First-principles data

Within DFT (LDA), wurtzite GaN with La on 8.33% of the cation sites ((0001) film at +1% biaxial strain, one quasi-random Ga44La4N48 cell, single domain) (remark: not checked against measurements) is found to have a piezoelectric stress constant e33 of 1.11 C m⁻², a piezoelectric stress constant e31 of -0.43 C m⁻², a piezoelectric stress constant e15 of -0.33 C m⁻² and a substrate-clamped piezoelectric coefficient (e31,f) of -0.78 C m⁻². Within harmonic transition-state theory on optB88-vdW//rev-vdW-DF2, the reaction MoO(OH)* → MoO* + OH* on Mo/N-terminated β-Mo2N(001) (remark: the same calculation in rev-vdW-DF2 missed its lab check on barriers) is found to have a base-10 logarithm of the forward reaction rate constant in s⁻¹ at 200 °C of -2.2, a base-10 logarithm of the forward reaction rate constant in s⁻¹ at 300 °C of 0.5, a base-10 logarithm of the forward reaction rate constant in s⁻¹ at 400 °C of 2.3 and a base-10 logarithm of the per-site reverse rate constant in s⁻¹ at 300 °C and unit coverages of 12.0. An O atom (bonded to 1 In, 1 Ga and 2 Zn at 1.93 to 2.16 Å) in amorphous InGaZnO4 of low density (4.75 g/cm³) (defect-free, quenched sample 5) was studied in HSE06 on r²SCAN geometries (remark: such values missed their lab check; a learned potential made the glass), where its ¹⁷O NMR quadrupolar coupling parameter C_Q equals -2.81 MHz. the gas-phase reaction MnBr(CO)5 → MnBr(CO)4 + CO was studied in a collision-limit estimate on PBE0-D3(BJ) (remark: not checked against measurements), where its log10 of the upper-bound first-order rate constant (s⁻¹) in the high-pressure limit at 200 °C equals 4.8, its log10 of the upper-bound first-order rate constant (s⁻¹) in the high-pressure limit at 300 °C equals 7.2 and its log10 of the upper-bound first-order rate constant (s⁻¹) in the high-pressure limit at 400 °C equals 8.9. The reaction [C4H9O3P]H* + Ru(EtCp)2 → [C4H9O3P]Ru(EtCp)* + EtCpH (Ru(EtCp)2 = bis(ethylcyclopentadienyl)ruthenium) at a full inhibitor layer of butylphosphonic acid (bound by BuPO3H2 + OH* → PC4H10O3* + H2O; 5.6 per nm²), less one molecule per cell, on model native oxide of Cu: Cu₂O(100), bridging OH coverage 5.6 per nm² (1.43 nm² cell, gas at 10 Pa) was studied in transition-state theory on rev-vdW-DF2//r²SCAN+rVV10 (remark: not checked against measurements; from a constrained structure, not a true saddle; the reference layer relaxed to a lower form; with estimated vibrations), where its log10 of the surface reaction rate constant relative to the adsorbed state, k in s⁻¹, T = 250 °C equals -36.0. The reaction Al-O + NH3 → Al-NH2 + H-O of one molecule with one Al-O bond in HfAl₂O₅ in non-crystalline form (at one 1.79 Å bond picked as typical, with the attacked Al bonded to 4 O, and the leaving O to 1 Al and 2 Hf at angles of 120° and 128° to the bond) was studied in PBE0-D3(BJ) on r²SCAN+rVV10 geometries (remark: not checked against measurements; a learned potential made the glass; other bonds change too; the search is unsure in glasses with a metal), where its E(pre-reaction complex) − E(empty glass) − E(free molecule) equals -0.10 eV. HfCl4 adsorbed on a full inhibitor layer of ethanethiol (bound by EtSH → C2H5S* + ½ H2; 6.3 per nm²), less one molecule per cell, on bare Ru(0001) (1.57 nm² cell) was studied in r²SCAN+rVV10 (remark: not checked against measurements), where its non-dissociative adsorption energy (negative if bound) equals -0.31 eV. Within r²SCAN+rVV10, sphalerite-type Al₀.₈₃Sc₀.₁₇N in which compensating vacancies account for 2.08% of the cation positions and 2.08% of the N positions (stress-free, one quasi-random Al39Sc8N47 cell) (remark: not checked against measurements) is found to have a total energy difference with respect to the wurtzite phase of 90.8 meV per formula unit.